- CoPt2Ni [Pmm2]: r2SCAN DOS near EF (about ±0.2 eV) 0.912 states/eV per atom, ⟨vF⟩ 3.426 10⁵ m/s, DOS spin polarization near EF -67.99 %, largest atomic spin magnetic moment 2.154 μB